Crystal	System	Functional	Remark	Infrared intensity lost (per cell, as that of one line of the same height) [km/mol]
α-Al2O3(0001) (hydroxylated, bridging OH: 15.3 nm⁻²)	loss peak (mostly the antisymmetric C-H stretch of CH3 bonded to Si) in the infrared difference spectrum (after less before, reacting groups only, field normal to the surface, 20 cm-1 line width) of the step O-SiMe3* + TiCl4 → O-TiCl3* + SiMe3Cl (earlier: SiMe3(NMe2) binds at O-H and loses NMe2 as HNMe2), 1.4 nm² cell	r2SCAN+rVV10	not checked against measurements; the product may have lower forms	30
α-cristobalite SiO2(101) with 4.9 single silanols per nm²	loss peak (mostly the O-H stretch of hydrogen-bonded OH bonded to Si; the higher in wavenumber of 2 such) in the infrared difference spectrum (after less before, reacting groups only, field normal to the surface, 20 cm-1 line width) of the step Hf-O-H* + SiH(NMe2)3 → Hf-O-SiH(NMe2)2* + HNMe2 (earlier: HfCl4 binds at O-H and loses Cl as HCl, then H2O replaces the grafted group's Cl with OH, releasing HCl (three times)), 1.6 nm² cell	r2SCAN+rVV10	not checked against measurements; the product may have lower forms	380
Si(110) surface with all other sites capped by H	loss peak (mostly the Ge-H stretch of GeH bonded to Ge and two Si) in the infrared difference spectrum (after less before, reacting groups only, field normal to the surface, 20 cm-1 line width) of the step Br* + H* → HBr(g) (at two bonded surface atoms (Ge-Br and Ge-H)), 1.3 nm² cell	r2SCAN+rVV10	not checked against measurements; the product may have lower forms	11
(10-10) surface of AlN with one NH2 group bonded to each outermost aluminum and one hydrogen atom to each outermost nitrogen	loss peak (mostly the antisymmetric N-H stretch of weakly hydrogen-bonded NH2 bonded to Al) in the infrared difference spectrum (after less before, reacting groups only, field normal to the surface, 20 cm-1 line width) of the step N-H* + MoO2Cl2 → N-MoO2Cl* + HCl, 0.9 nm² cell	r2SCAN+rVV10	not checked against measurements; the product may have lower forms	1.7